Simulation summary

C14 zirconium dialuminide by optB88-vdW → density of states N(E) averaged over approximately E$_F$ ± 0.4 eV 0.380 states/eV per atom
L12 AlFe$_3$ (space group Pm-3m, #221), (111) facet, 8.3-Å-thick slab by PBEsol → density of states N(E) averaged over approximately E$_F$ ± 0.2 eV 1.010 states/eV per atom, DOS spin polarization near E$_F$ -15.32 %, maximum local spin moment 2.296 μ_B
rhombohedral sodium tin arsenide NaSn$_2$As$_2$ (space group R-3m, #166), (11-20) facet, 8.1-Å-thick slab by r2SCAN (remark: doubtful: it includes the strain energy of another functional's geometry) → γ$_{surf}$ 0.65 J/m2
Mg4S2SeTe (space group Imma), Br substituting for S (site 1 of 2), 1 in 8 by PBEsol → computed largest E$_g$ near the Fermi energy 0.757 eV, computed ε(lowest unoccupied) − ε(highest occupied) 0.000 eV